First-principles data

r2SCAN+rVV10 predicts that the (101) surface of RhNi2Al3 (P4/mmm) (13.8 Å film) has a work function Φ of 4.39 eV. DFT-r2SCAN predicts that the (11-20) surface of Ni3N (P6322) (11.4 Å film) has a specific surface energy of 2.03 J/m².